{"formula": "CsSb(CO3)F2", "sg": "P21, monoclinic", "xc": "at 0 K, r²SCAN", "largest linear electro-optic coefficient at constant strain [pm/V]": 4.45, "largest clamped electro-optic figure of merit n³r/ε with ε along the field [pm/V]": 2.56, "n³r^S in the optimum orientation [pm/V]": 19.5}
{"formula": "MoO3·2H2O", "sg": "P21, monoclinic", "xc": "at 0 K, r²SCAN+rVV10", "largest linear electro-optic coefficient at constant strain [pm/V]": 30.22, "max. n³r^S [pm/V]": 250.9, "constant-strain n³r normalised by the permittivity along the field for the most favourable direction [pm/V]": 16.76}
{"formula": "orthorhombic perovskite RbNbO3", "xc": "at 0 K, r²SCAN", "largest linear electro-optic coefficient at constant strain [pm/V]": 131.21, "n³r^S in the optimum orientation [pm/V]": 1313.4, "largest clamped electro-optic figure of merit n³r/ε with ε along the field [pm/V]": 17.85}
{"formula": "K2Se3", "sg": "Cmc21", "xc": "at 0 K, r²SCAN", "largest linear electro-optic coefficient at constant strain [pm/V]": 39.02, "n³r^S in the optimum orientation [pm/V]": 609.7, "largest clamped electro-optic figure of merit n³r/ε with ε along the field [pm/V]": 64.10}
{"formula": "KLiMoO4", "sg": "Cc, monoclinic", "xc": "at 0 K, r²SCAN", "largest linear electro-optic coefficient at constant strain [pm/V]": 1.72, "n³r^S in the optimum orientation [pm/V]": 7.2, "largest clamped electro-optic figure of merit n³r/ε with ε along the field [pm/V]": 1.27}
{"formula": "Li2HgGeTe4", "sg": "I-4, tetragonal", "xc": "at 0 K, r²SCAN+rVV10", "largest linear electro-optic coefficient at constant strain [pm/V]": 11.40, "max. n³r^S [pm/V]": 239.3, "constant-strain n³r normalised by the permittivity along the field for the most favourable direction [pm/V]": 20.47}
{"formula": "Rb3NaV2O7", "sg": "C2/m, monoclinic", "xc": "at 0 K, the Pockels tensor", "largest linear electro-optic coefficient at constant strain [pm/V]": 0.00, "largest clamped electro-optic figure of merit n³r/ε with ε along the field [pm/V]": 0.00, "n³r^S in the optimum orientation [pm/V]": 0.0}
{"formula": "Li2VSbO6", "sg": "R3", "xc": "at 0 K, r²SCAN+rVV10", "largest linear electro-optic coefficient at constant strain [pm/V]": 21.94, "n³r^S in the optimum orientation [pm/V]": 320.7, "largest clamped electro-optic figure of merit n³r/ε with ε along the field [pm/V]": 9.14}
{"formula": "BaAlF5", "sg": "P212121, orthorhombic", "xc": "at 0 K, r²SCAN", "largest linear electro-optic coefficient at constant strain [pm/V]": 0.70, "n³r^S in the optimum orientation [pm/V]": 2.3, "largest clamped electro-optic figure of merit n³r/ε with ε along the field [pm/V]": 0.28}
{"formula": "NaAlF4", "sg": "Cmcm", "xc": "at 0 K, the Pockels tensor", "largest linear electro-optic coefficient at constant strain [pm/V]": 0.00, "largest clamped electro-optic figure of merit n³r/ε with ε along the field [pm/V]": 0.00, "n³r^S in the optimum orientation [pm/V]": 0.0}
{"formula": "LiGaTeS", "sg": "I212121", "xc": "at 0 K, r²SCAN", "largest linear electro-optic coefficient at constant strain [pm/V]": 3.23, "max. n³r^S [pm/V]": 44.9, "constant-strain n³r normalised by the permittivity along the field for the most favourable direction [pm/V]": 5.09}
{"formula": "NaNbO2F2", "sg": "P21/c, monoclinic", "xc": "at 0 K, the Pockels tensor", "largest linear electro-optic coefficient at constant strain [pm/V]": 0.00, "largest clamped electro-optic figure of merit n³r/ε with ε along the field [pm/V]": 0.00, "n³r^S in the optimum orientation [pm/V]": 0.0}
{"formula": "RbIO3", "sg": "R3m, rhombohedral", "xc": "at 0 K, r²SCAN", "largest linear electro-optic coefficient at constant strain [pm/V]": 8.15, "largest clamped electro-optic figure of merit n³r/ε with ε along the field [pm/V]": 6.61, "n³r^S in the optimum orientation [pm/V]": 48.4}
{"formula": "ordered LiGaTe1.5S0.5", "sg": "C2, monoclinic", "xc": "at 0 K, r²SCAN", "largest linear electro-optic coefficient at constant strain [pm/V]": 5.24, "max. n³r^S [pm/V]": 83.1, "constant-strain n³r normalised by the permittivity along the field for the most favourable direction [pm/V]": 9.03}
{"formula": "HgCdSiTe4", "sg": "I-4", "xc": "at 0 K, r²SCAN+rVV10", "largest linear electro-optic coefficient at constant strain [pm/V]": 9.22, "n³r^S in the optimum orientation [pm/V]": 286.3, "largest clamped electro-optic figure of merit n³r/ε with ε along the field [pm/V]": 19.30}
{"formula": "Ag2WO4", "sg": "P1, triclinic", "xc": "at 0 K, r²SCAN", "largest linear electro-optic coefficient at constant strain [pm/V]": 19.17, "n³r^S in the optimum orientation [pm/V]": 229.1, "largest clamped electro-optic figure of merit n³r/ε with ε along the field [pm/V]": 12.11}
{"formula": "SrPH", "sg": "R3m, rhombohedral", "xc": "at 0 K, r²SCAN", "largest linear electro-optic coefficient at constant strain [pm/V]": 4.08, "constant-strain n³r normalised by the permittivity along the field for the most favourable direction [pm/V]": 4.93, "max. n³r^S [pm/V]": 58.2}
{"formula": "CsGeBr3", "sg": "Cmc21, orthorhombic", "xc": "at 0 K, r²SCAN", "largest linear electro-optic coefficient at constant strain [pm/V]": 5.13, "max. n³r^S [pm/V]": 33.7, "largest clamped electro-optic figure of merit n³r/ε with ε along the field [pm/V]": 2.86}
{"formula": "Sr2(NO3)(OH)3", "sg": "P-62m, hexagonal", "xc": "at 0 K, r²SCAN", "largest linear electro-optic coefficient at constant strain [pm/V]": 0.08, "largest clamped electro-optic figure of merit n³r/ε with ε along the field [pm/V]": 0.05, "n³r^S in the optimum orientation [pm/V]": 0.4}
{"formula": "Cd5Ti7SnO20", "sg": "P1, triclinic", "xc": "at 0 K, r²SCAN", "largest linear electro-optic coefficient at constant strain [pm/V]": 33.78, "max. n³r^S [pm/V]": 468.0, "constant-strain n³r normalised by the permittivity along the field for the most favourable direction [pm/V]": 8.10}
{"formula": "Cs3Na2GeAs3", "sg": "P-62m, hexagonal", "xc": "at 0 K, r²SCAN+rVV10", "largest linear electro-optic coefficient at constant strain [pm/V]": 5.18, "max. n³r^S [pm/V]": 83.8, "constant-strain n³r normalised by the permittivity along the field for the most favourable direction [pm/V]": 8.61}
{"formula": "Mg2SnGeP4", "sg": "I-4", "xc": "at 0 K, LDA", "largest linear electro-optic coefficient at constant strain [pm/V]": 3.91, "max. n³r^S [pm/V]": 118.0, "largest clamped electro-optic figure of merit n³r/ε with ε along the field [pm/V]": 9.79}
{"formula": "Pb2(BO3)I", "sg": "P321, trigonal", "xc": "at 0 K, r²SCAN", "largest linear electro-optic coefficient at constant strain [pm/V]": 2.68, "max. n³r^S [pm/V]": 23.4, "constant-strain n³r normalised by the permittivity along the field for the most favourable direction [pm/V]": 2.29}
{"formula": "CsCO2N4", "sg": "P-1, triclinic", "xc": "at 0 K, the Pockels tensor", "largest linear electro-optic coefficient at constant strain [pm/V]": 0.00, "largest clamped electro-optic figure of merit n³r/ε with ε along the field [pm/V]": 0.00, "n³r^S in the optimum orientation [pm/V]": 0.0}